{"formula": "cubic YH2(111) deposited on hexagonal GaN(0001)A", "xc": "r²SCAN+rVV10", "shortest distance across the interface [Å]": 1.70, "interface dipole [eV]": -2.57}
{"formula": "Fm-3m Ag(100) on Pm-3m BaZrO3(100)", "xc": "r²SCAN+rVV10", "shortest distance across the interface [Å]": 2.50, "interface dipole [eV]": 1.27}
{"formula": "P63/mcm Hf5Ge3(0001) on Fm-3m CaF2(111)", "xc": "r²SCAN+rVV10", "shortest distance across the interface [Å]": 2.15, "interface dipole [eV]": 1.23}
{"formula": "cubic MgPd(111) deposited on trigonal InSiTe3(0001)", "xc": "r²SCAN+rVV10", "shortest distance across the interface [Å]": 2.39, "interface dipole [eV]": -0.302}
{"formula": "cubic HfRu(111) deposited on tetragonal Ga2Te5(100)", "xc": "r²SCAN+rVV10", "shortest distance across the interface [Å]": 2.54, "interface dipole [eV]": -1.31}
{"formula": "cubic Mo3Ga(111) deposited on trigonal TiS2(0001)", "xc": "r²SCAN+rVV10", "shortest distance across the interface [Å]": 2.42, "interface dipole [eV]": -1.82}
{"formula": "hexagonal Be(0001) deposited on cubic SrZrO3(100)", "xc": "r²SCAN+rVV10", "shortest distance across the interface [Å]": 1.56, "interface dipole [eV]": 3.65}
{"formula": "hexagonal MoN(11-20) deposited on zircon-type ZrSiO4(110)", "xc": "r²SCAN+rVV10", "shortest distance across the interface [Å]": 2.10, "interface dipole [eV]": -0.269}